DFT-PBEsol run on ilmenite-type MgTiO3, yttrium substitutional on titanium, site fraction 1/8 finished: net spin magnetization integrated over the cell = 1 μB, maximum local spin moment = 0.111 μB
DFT-PBEsol run on Sn3Si3N8 (Imm2) finished: aggregate compressional wave velocity V_P = 7.992 km s⁻¹, shear sound speed (polycrystalline) = 4.525 km s⁻¹, Debye temperature from elastic constants = 679.7 K
DFT-r2SCAN run on OsTe2 (Pnnm), (100) surface, 15.8 Å film finished: mean NN distance = 2.600 angstrom, height difference between the highest and lowest nuclei in the film = 15.62 angstrom, separation of the closest pair of atoms = 2.509 angstrom
DFT-PBEsol run on LaBiO3 (P21/c), neutral Bi vacancy, 40-atom cell finished: mean outward displacement of first-shell atoms from the defect site = 0.400 angstrom, greatest distance moved by any host atom = 1.753 angstrom